Calculated properties

Crystal  Space group  Method  Result  observed
Be  P63/mmc  r2SCAN0  lattice constant a 2.264 Å; length of lattice vector c 3.554 Å  a = 2.29, c = 3.58 Å (hcp, 298 K)
fcc Ir  Fm-3m, cubic  SCAN  lattice constant a 3.813 Å  a = 3.84 Å (fcc, 298 K)